the reaction CH3Cl* → CH3* + Cl* on Al/Ir-terminated IrAl(110) | harmonic transition-state theory on optB88-vdW//rev-vdW-DF2 (remark: the same calculation in rev-vdW-DF2 missed its lab check on barriers) | log10 of the forward rate coefficient in s⁻¹ at 200 °C 5.4 | log10 of the forward rate coefficient in s⁻¹ at 300 °C 6.9 | log10 of the forward rate coefficient in s⁻¹ at 400 °C 8.0 | common logarithm of the rate constant of the back reaction in s⁻¹ per site, at 300 °C and unit coverages -2.7 | common logarithm of the reaction probability per molecule striking the surface from the gas at 300 °C -4.9
atomic H adsorbed on Ir(111) precovered with 5.8 I per nm², 1.03 nm² cell | rev-vdW-DF2 | shortest interfacial H–Ir bond, adsorbate H to surface Ir 1.60 Å
clean Ge(100)-p(2×2) surface with asymmetric dimers, O atom (bonded to 2 Ge of the surface) of reacted N2O (split into N2 (with no bond to the surface) and O (on Ge)), surface coverage 0.78 nm⁻² | PBEsol ΔSCF on r2SCAN+rVV10 geometries (remark: not checked against measurements; other products may be lower) | O 1s core-electron binding energy shift (ΔCEBE) relative to O bound to N in an isolated N₂O molecule -6.95 eV
amorphous Al2O3 with 7.2 OH per nm², reaction [CH3O3S]* + MoO2Cl2 → Cl* + [CH3O3S]MoO2Cl at a full inhibitor layer of methanesulfonic acid (bound by MeSO3H + OH* → CH3SO3* + H2O; 3.6 per nm²), less one molecule per cell,, 1.11 nm² cell | r2SCAN+rVV10 (remark: one patch of a glass that a learned potential made; the slab has a lower form) | d(Mo–O) of the reacting pair at the TS 2.15 Å | d(Cl–Al) of the reacting pair at the TS 2.37 Å | d(Mo–Cl) of the reacting pair at the TS 2.50 Å | d(O–Al) of the reacting pair at the TS 2.31 Å
InPtLi₂ in F-43m, crystal structure from r2SCAN | LAK + Boltzmann transport with a constant mean free path (remark: the same calculation in r2SCAN missed its lab check; the mean Hall coefficient's sign depends on the scattering that is assumed) | ordinary low-field Hall coefficient RH at 295 K (negative for electrons) -0.207 ×10⁻¹⁰ m³/C
the gas-phase dissociation Hf(CF3)Cl3⁺ (rearranged) → HfCl3⁺ + CF3 | ωB97M-V//ωB97X-D3(BJ) (remark: not checked against measurements) | energy of dissociation at 0 K 1.19 eV
4H-SiC, interstitial Ta, global-minimum configuration found for each charge state | hybrid DFT (HSE06) (remark: it may have changed its form; not checked against measurements) | strain-induced shift in formation energy under +2% in-plane biaxial strain on (001), q = +1, EF = E_VBM -903 meV
third transition state in the aqueous cleavage of the Si-O bond of Si(OH)2-O in the ring Si(OH)2O(Si(OH)2O) (a cluster model of strained SiO2) by water (helped by H3PO4), 3 further explicit waters, etchant at 1 mol/L, associative path; at this point: Si-O breaks and H transfer | ωB97M-V/SMD//B3LYP-D4 | bond order (Wiberg) of the Si–O linkage to the departing fragment 0.31 | IAO-derived charge of the silicon center 1.89 e | leaving-oxygen IAO charge -1.01 e
bare, unpassivated (110) RuAl, surface Al atom (bonded to 6 Ru and 4 Al, and to Si of the adsorbate; 0.1 Å below the adsorbate-free surface's top heavy atom) beside reacted SiMeCl3 (split into CH3Si (on Al and Ru) and 3 × Cl (on Al and Ru)), surface coverage 1.00 nm⁻² | PBEsol ΔSCF on r2SCAN+rVV10 geometries (remark: its lab check passed, but had no case like this; other products may be lower) | aluminum 2p3/2 core-electron binding energy shift (ΔCEBE) from the same level in the substrate 0.34 eV
adsorbate-free Ru(0001) against model SiOCH (methylated a-SiO₂, 2.8 Si-bound CH₃ and 1.4 OH per square nanometre), initial uptake of (1,3-cyclohexadiene)(p-cymene)ruthenium after the inhibitor bis(dimethylamino)dimethylsilane (100 Pa; a layer with a one-molecule gap in each cell wherever it stays, which leaves SiOCH with none), p_precursor = 10 Pa | transition-state theory on r2SCAN+rVV10 (no better than guessing on published processes) (remark: this method missed its lab check on sticking probabilities; first steps on ideal surfaces, not a film's selectivity; one patch of a glass that a learned potential made; the limits are for a further step that takes 1 s or no time; the slab may have a lower form; this approach missed its lab check on selectivity; uptake on Ru(0001) is rough; uptake on SiOCH may be too low) | lower bound on the orders of magnitude by which uptake is faster on Ru(0001) than on SiOCH at 150 °C 6.9 | lower bound on the orders of magnitude by which uptake is faster on Ru(0001) than on SiOCH at 250 °C 5.8 | lower bound on the orders of magnitude by which uptake is faster on Ru(0001) than on SiOCH at 350 °C 5.0 | upper bound of log_10(r_Ru(0001)/r_SiOCH), r = uptake rate, at 150 °C 13.7 | upper bound of log_10(r_Ru(0001)/r_SiOCH), r = uptake rate, at 250 °C 12.6 | upper bound of log_10(r_Ru(0001)/r_SiOCH), r = uptake rate, at 350 °C 12.9
non-crystalline In–Ga–Zn oxide with [In]:[Ga]:[Zn] = 5:1:6, O atom (of a hydroxyl; neighbours In at 2.15 Å (which has 6 O), In at 2.19 Å (6 O), In at 2.37 Å (5 O); H at 0.971 Å; 0.97 Å from the defect) at interstitial H (charge +1; as a hydroxyl; nearest metals In at 2.6 Å, In at 2.6 Å, In at 2.7 Å, In at 2.8 Å and Zn at 3.5 Å), broadening of 1 eV, energy axis shifted so the ZnO peak matches experiment | r2SCAN with half a core hole (remark: not checked against measurements; a learned potential made the glass; includes a lasting rearrangement of the glass) | oxygen K-edge photoabsorption cross section at peak 1 of 2 1.07 Mb | σ_abs at O K-edge peak 2 of 2 0.74 Mb
gas-phase dissociation ZrCl3(OEt)⁺ → ZrCl3⁺ + OEt | ωB97M-V//ωB97X-D3(BJ) (remark: not checked against measurements; a structure keeps a stray imaginary mode) | energy of dissociation at 0 K 2.54 eV